Au<sub>8</sub>Rh (space group I4/mmm, tetragonal), (110) slab, 12.1-Å-thick slab by PBEsol → calculated band gap 0.00 eV